Calculated properties

According to PBEsol, Sn2GeSi (#8) has a DOS near EF (about ±0.2 eV) of 0.401 states/eV per atom, a Voigt–Reuss–Hill shear modulus of 28.47 GPa, a Hill-averaged Young's modulus of 74.17 GPa, an orientationally averaged unscreened plasma frequency of 7.223 eV, a direction-averaged ρλ of 10.86 10⁻¹⁶ Ω m² and a Poisson's ratio (Hill) of 0.302.
At the AM05 level, CuPt (#221) shows a DOS near EF (about ±0.2 eV) of 1.263 states/eV per atom and a mean magnitude of the group velocity on the Fermi surface of 2.976 10⁵ m/s.
At the r²SCAN+SOC level, SnIn7Au4 (#215) shows a ΔHf of -0.30 eV/atom.
At the PBEsol level, Ir4ZrHf3Ca2 (#21) shows a vL (polycrystal) of 3.949 km/s, a S-wave velocity of the polycrystalline material of 1.741 km/s and a Debye temperature ΘD from the average sound velocity of 210.0 K.